[LDA] Hf₂TiGeO₈ (No. 1) (remark: doubtful: it includes the strain energy of another functional's geometry): mixing energy relative to HfTiO₄ and HfGeO₄ in the Pc structure = 0.408 meV/atom